Calculated properties

Within TM, hexagonal AgPd in P-6m2 is found to have an electronic DOS in a window of about ±0.4 eV centered on the Fermi energy of 0.505 states/eV per atom.

monoclinic GaIn2Te3 in C2/m was studied in r²SCAN, where its electronic DOS in a window of about ±0.4 eV centered on the Fermi energy equals 0.403 states/eV per atom.

P(S) (site 1 of 8) in monoclinic MoS8TaW2 in Cm (1 of 32 replaced) was studied in rVV10 (remark: doubtful: it relaxed to a cell whose proportions differ from the given one's by over 8%), where its electronic DOS in a window of about ±0.4 eV centered on the Fermi energy equals 0.354 states/eV per atom.

rhombohedral ordered Ge0.125Si0.875 in R-3m was studied in GGA-PBEsol, where its electronic DOS in a window of about ±0.4 eV centered on the Fermi energy equals 0.462 states/eV per atom.

Si(Te) (next to 2 Cu and 2 Ge) in monoclinic copper germanium telluride (Cu2GeTe3) in Cm (1 of 15 replaced) was studied in r²SCAN, where its electronic DOS in a window of about ±0.4 eV centered on the Fermi energy equals 0.256 states/eV per atom.

orthorhombic Al8Co3Cu2 in Cmmm was studied in GGA-PBEsol, where its electronic DOS in a window of about ±0.4 eV centered on the Fermi energy equals 0.386 states/eV per atom, its Hill-averaged shear modulus GH equals 73.64 GPa, its E_VRH equals 185.3 GPa, its Poisson's ratio (Hill) equals 0.258, its vL (polycrystal) equals 6.911 km/s and its transverse elastic wave velocity in the polycrystal equals 3.947 km/s.

Within TM, V(Ta)⁰ in trigonal S2Se6Sn3Ta in P3m1 (supercell size: 48 atoms) is found to have an electronic DOS in a window of about ±0.4 eV centered on the Fermi energy of 0.222 states/eV per atom.

Within HSE06, Sc(Y)⁰ in orthorhombic O4Sc2Y in Cmcm (supercell size: 42 atoms) is found to have an electronic DOS in a window of about ±0.4 eV centered on the Fermi energy of 0.130 states/eV per atom.

Within MS-PBEl, Cu(Ag) in orthorhombic AgNiRu2 in Cmmm (1 of 9 replaced) is found to have an electronic DOS in a window of about ±0.4 eV centered on the Fermi energy of 1.283 states/eV per atom.

hexagonal Al5Co2 in P6_3/mmc was studied in AM05, where its electronic DOS in a window of about ±0.4 eV centered on the Fermi energy equals 0.286 states/eV per atom.

Within HSE12, Te(Ge)⁰ in trigonal GeTe2Y3 in P-3m1 (supercell size: 24 atoms) is found to have an electronic DOS in a window of about ±0.4 eV centered on the Fermi energy of 0.326 states/eV per atom.

Within vdW-DF3-opt2, orthorhombic Te2V3 in Fmmm is found to have an electronic DOS in a window of about ±0.4 eV centered on the Fermi energy of 0.732 states/eV per atom.

V(Zr)⁰ in rhombohedral NOZr3 in R-3 (supercell size: 30 atoms) was studied in LDA, where its electronic DOS in a window of about ±0.4 eV centered on the Fermi energy equals 0.506 states/eV per atom.

CaMg26Sc18Ru9 in P4/mmm was studied in HSE06, where its electronic DOS in a window of about ±0.4 eV centered on the Fermi energy equals 0.344 states/eV per atom.

Bi(Sn) in rhombohedral Au5Sn in R32 (1 of 4 replaced) was studied in r2SCAN+rVV10, where its electronic DOS in a window of about ±0.4 eV centered on the Fermi energy equals 0.279 states/eV per atom.

Ag(Ir) in tetragonal BaIrNiSi2 in I-4m2 (1 of 5 replaced) was studied in r²SCAN, where its electronic DOS in a window of about ±0.4 eV centered on the Fermi energy equals 0.513 states/eV per atom.

Within LDA, trigonal AlHf3Mn8 in P3m1 is found to have an electronic DOS in a window of about ±0.4 eV centered on the Fermi energy of 1.178 states/eV per atom and a highest spin moment of any atom of 0.011 μ_B.

Sb(Sn) in monoclinic Bi2Pd6Sn in Cm (1 of 4 replaced) was studied in HSE06, where its electronic DOS in a window of about ±0.4 eV centered on the Fermi energy equals 0.278 states/eV per atom.

Within GGA-PBEsol, Mn(Ir) (next to 12 Ir) in cubic Ir7Ni in Fm-3m (1 of 28 replaced) is found to have an electronic DOS in a window of about ±0.4 eV centered on the Fermi energy of 1.148 states/eV per atom, a degree of spin polarisation around EF of 1.92 %, a net magnetic moment of the simulation cell (spin only) of 8.946 μ_B and a highest spin moment of any atom of 1.679 μ_B.

trigonal N2Sc3 in P-3m1 was studied in LDA, where its electronic DOS in a window of about ±0.4 eV centered on the Fermi energy equals 0.378 states/eV per atom.

Within LAK, v(S)⁰ in hexagonal C2PSV4 in P-6m2 (supercell size: 32 atoms) is found to have an electronic DOS in a window of about ±0.4 eV centered on the Fermi energy of 0.534 states/eV per atom.

Sb(Te) in tetragonal MnPd2Te4 in I4_1/amd (1 of 16 replaced) was studied in GGA-PBEsol, where its electronic DOS in a window of about ±0.4 eV centered on the Fermi energy equals 0.640 states/eV per atom, its degree of spin polarisation around EF equals -12.66 %, its net magnetic moment of the simulation cell (spin only) equals 10.23 μ_B and its highest spin moment of any atom equals 3.048 μ_B.

monoclinic As4CdGePbZn in C2 was studied in v2-sregTM, where its electronic DOS in a window of about ±0.4 eV centered on the Fermi energy equals 0.164 states/eV per atom.

Within HSE06, a neutral Zn vacancy (7-fold site) in Y2PtZn5 in P21/m (32-atom cell) is found to have an electronic DOS in a window of about ±0.4 eV centered on the Fermi energy of 0.434 states/eV per atom.

Within r²SCAN, Ta5Si3 in Fmmm is found to have an electronic DOS in a window of about ±0.4 eV centered on the Fermi energy of 0.336 states/eV per atom.

orthorhombic AgAu4Pt in Cmc2_1 was studied in v2-sregTM, where its electronic DOS in a window of about ±0.4 eV centered on the Fermi energy equals 0.350 states/eV per atom.

monoclinic La6NS2Se3 in C2/m was studied in GGA-PBEsol, where its electronic DOS in a window of about ±0.4 eV centered on the Fermi energy equals 0.447 states/eV per atom, its Hill-averaged shear modulus GH equals 44.51 GPa, its E_VRH equals 113.7 GPa, its Poisson's ratio (Hill) equals 0.278, its vL (polycrystal) equals 4.740 km/s and its transverse elastic wave velocity in the polycrystal equals 2.630 km/s.

HfTi2C2N in I4mm was studied in optPBE-vdW, where its electronic DOS in a window of about ±0.4 eV centered on the Fermi energy equals 0.269 states/eV per atom.

Within r2SCAN+SOC, Zn(Au)⁰ (next to 1 Au and 11 Zn) in orthorhombic Au3Zn13 in Amm2 (supercell size: 32 atoms) is found to have an electronic DOS in a window of about ±0.4 eV centered on the Fermi energy of 0.280 states/eV per atom.

A free-standing 2D crystal of Nb2PtS6 was studied in GFN1-xTB (tight binding), where its electronic DOS in a window of about ±0.4 eV centered on the Fermi energy equals 0.354 states/eV per atom.

trigonal Sc5Te3 in P-31m was studied in r²SCAN, where its electronic DOS in a window of about ±0.4 eV centered on the Fermi energy equals 0.810 states/eV per atom.

Within GGA-PBEsol, Cu(Ni)⁰ (site 3 of 3) in monoclinic Au2CuNi3Sn2 in Pm (supercell size: 32 atoms) is found to have an electronic DOS in a window of about ±0.4 eV centered on the Fermi energy of 0.547 states/eV per atom.